First-principles data

DFT-r2SCAN run on TaSi2 in P6222, free-standing 2.4 nm thick (0001) film, 11 atomic layers, 300 K, current along [10-10] (remark: not checked against measurements) finished: ballistic conductance per width (Fermi level shifted by -0.2 eV) = 11.5 G₀/nm, ballistic conductance per width (Fermi level shifted by -0.1 eV) = 12.1 G₀/nm, ballistic conductance per width (Fermi level shifted by +0.1 eV) = 11.4 G₀/nm, ballistic conductance per width (Fermi level shifted by +0.2 eV) = 11.7 G₀/nm
PBEsol on r²SCAN geometries run on an extra Ge atom in hydrogenated amorphous silicon, with 10% H, Fermi level at mid-gap (remark: not checked against measurements; a learned potential made the glass; no lower charge was tried) finished: most stable charge state = 0.00 e
HISS run on bixbyite In2O3 in Ia-3, Ga on In's site next to a vacancy of In, on the In site with 6 O neighbours at a mean 2.19 Å and the In site with 6 O neighbours at a mean 2.19 Å, net spin 3 μB at charge +2 and 2 μB at charge +1 (remark: the same atoms are lower as another defect) finished: mass-weighted displacement ΔQ between the charge states (+2/+1) = 3.08 amu^½ Å, largest displacement of an atom between the charge states (+2/+1) = 0.17 Å
RPBE on r²SCAN geometries run on gold dialuminide in No. 225, neutral vacancy on the Al sublattice (V_Al), rich limits set by the pure elements or spontaneous vacancies, ignoring other compounds (remark: not checked against measurements) finished: formation energy (Au-rich) = 0.86 eV, formation energy (Al-rich) = 1.49 eV
RPBE//rev-vdW-DF2 run on SiH3Cl(ads) → SiH2Cl(ads) + H(ads) over EtCp-precovered (1.9 per nm²) Ni/Si-terminated NiSi(111), 1.54 nm² cell (remark: no saddle, as the path falls straight to the products) finished: energy of the proposed path's top above the separately adsorbed products = 1.39 eV, energy of the proposed path's top relative to the gas-phase reactant = 0.32 eV
DFT-HSE06 run on 3C-carborundum in No. 216, Al-vacancy pair (Al_Si–V_C), 3C polytype, charge 0, spin 1/2, about Cs symmetry, nucleus: Si with 4 C at 1.88 to 1.90 Å, 3.04 Å from the atom with the most spin (remark: the isotropic part lacks core polarization) finished: principal ²⁹Si hyperfine value (smallest in size) = -16.1 MHz, principal ²⁹Si hyperfine value (middle in size) = -16.5 MHz, principal ²⁹Si hyperfine value (largest in size) = -21.4 MHz
DFT-r2SCAN run on P42/nmc-phase Hf0.5Zr0.5O2 whose cation sites are 18.8% Ho and whose O sites are 4.69% vacant, the vacancies compensating the dopant, stress-free, one quasi-random Hf13Zr13Ho6O61 cell (remark: the same calculation in r2SCAN+rVV10 missed its lab check; the tetragonal cell is distorted, and is tetragonal only on average; nearer to cubic than to tetragonal) finished: mean static permittivity (at fixed strain) = 30.8, lowest principal static permittivity (at fixed strain) = 27.1, middle principal static permittivity (at fixed strain) = 27.4, highest principal static permittivity (at fixed strain) = 37.9
rev-vdW-DF2 run on the reaction SiBr2* → SiBr* + Br* on Mo/Si-terminated tetragonal MoSi2(110) finished: Si-Br distance in the transition state (breaking bond) = 4.34 Å, magnitude of the transition state's imaginary frequency (rigid slab) = 33 cm-1, net Bader charge on the adsorbate in the transition state = -0.71 e, zero-point correction to the forward barrier = -0.01 eV
LC-ωPBE-D3(BJ)/SMD//B3LYP-D4 run on solution-phase Si-Si bond oxidation of Si(OH)3-SiH(SiH3)2 (Si cluster model, oxidizer: H2O2, solvent: water), 3 further explicit waters, etchant at 1 mol/L, multistep oxidation (remark: this method missed its lab check) finished: Gibbs energy barrier at 25 °C (largest rise from the reactants or any minimum reached first) = 125.3 kJ/mol, log10 of the Eyring rate per bond in s⁻¹ (25 °C, 1 mol/L of etchant) = -9.2
DFT-HSE06 run on missing O atom with H added, near the boundary of amorphous HfO2 on amorphous Al2O3, 0.9 Å into the amorphous HfO2 from interface 1 (remark: one site in one model) finished: net spin moment (charge state 0) = 1 μB, length of the H atom's shortest bond, to Al (charge state 0) = 1.725 Å, intrinsic atomic orbital (IAO) charge of the H atom (charge state 0) = -0.27 e, largest Hirshfeld spin of one atom, on Hf (charge state 0) = 0.37 μB
ωB97M-V/SMD//B3LYP-D4 with no outer waters and a literature proton hydration energy run on dissociation of [Zn(CH2N5)(H2O)5]⁺ into [Zn(CH2N5)(OH)(H2O)3], H2O and H⁺ in water, ligand, in any protonation state: 5-aminotetrazolate (remark: this method missed its lab check; the method's mean absolute error on like measurements is 4.1 log units) finished: pKa at 25 °C = 7.1, standard Gibbs energy of reaction at 25 °C = 40.5 kJ/mol
r²SCAN+rVV10//rev-vdW-DF2 run on (CH3)2NNH2* → CH3N(CH2)NH2* + H* on Ru(0001) already carrying 11.8 × 10¹⁴ F adatoms/cm², 1.02 nm² cell (remark: the same calculation in rev-vdW-DF2 missed its lab check on clean surfaces' barriers; the barrier may be too high, as the path starts above the reactants' lowest state; any barrier to entering the layer is left out) finished: energy of the transition state relative to the gas-phase reactant = -1.61 eV
LC-ωPBE-D3(BJ)/SMD//B3LYP-D4 with no outer waters run on aqueous conversion of [Sn(C2H3O2)(OH)(H2O)] (distorted trigonal pyramidal, singlet, ligand bound by 1 carboxyl O) to [Sn(C2H3O2)(OH)(H2O)] (seesaw, singlet, ligand bound by 2 carboxyl O), ligand, in any protonation state: acetate (remark: not checked against measurements) finished: standard Gibbs energy change at 25 °C = 0.3 kJ/mol
DFT-r2SCAN run on N vacancy with added F near the Al2SiO5/GaN(0001) interface, 1.5 Å into the GaN from interface 1, the Ga face, (0001), of GaN against Al2SiO5 (remark: one site in one model; shallow levels aren't counted; its depth differs with its charge) finished: stable charge with the Fermi level at the VBM of GaN = 2 e, stable charge with the Fermi level at the CBM of GaN = 0.00 e
r²SCAN+rVV10//rev-vdW-DF2 run on HCO on F-precovered Rh(111) (9.9 F/nm²), 1.01 nm² cell (remark: the same calculation in rev-vdW-DF2 missed its lab check on clean surfaces; an adsorbed state may be short-lived; the slab's lower magnetic state isn't used) finished: change in adsorption energy from the clean surface (positive if weaker) = 0.25 eV
LAK ΔSCF on r²SCAN geometries run on amorphous phase of In-Ga-Zn-O with 1:2:1 cation stoichiometry, In atom (neighbours O at 2.03, 2.05, 2.07 and 2.07 Å; nearest metal Zn at 3.27 Å; 2.26 Å from the defect) at an O vacancy (charge +2; the missing O was bonded to 2 In, 1 Ga and 1 Zn; nearest metals Ga at 2.1 Å, In at 2.3 Å, Zn at 2.6 Å, In at 3.1 Å and Zn at 3.3 Å) (remark: not checked against measurements; a learned potential made the glass; without the cell's charged background, about 0.2 eV higher per unit of positive charge) finished: core-level In 3d binding-energy shift (relative to its element's mean in the defect-free film) = 0.55 eV